Simulation summary

* elemental ruthenium (Ru) in P63/mmc, C_i-H_i defect pair, supercell: 96 sites, separation: 4.26 Å, shared host neighbors: none, Ru neighbors: 6 for C, 6 for H: r2SCAN (remark: not checked against measurements) binding energy (positive for attraction) 0.013 eV